Calculations on the reaction TiCpCl3* → TiCpCl2* + Cl* on Si-terminated C49-TiSi2(021) (axes a < c < b) with harmonic transition-state theory on r²SCAN+rVV10//rev-vdW-DF2 (remark: the same calculation in rev-vdW-DF2 missed its lab check on barriers; an adsorbed state has a lower form, perhaps behind a barrier; DFT didn't follow the whole path) yield a log10 of the forward rate constant in s⁻¹ (200 °C) of 10.2, a log10 of the forward rate constant in s⁻¹ (300 °C) of 10.6 and a log10 of the forward rate constant in s⁻¹ (400 °C) of 10.8.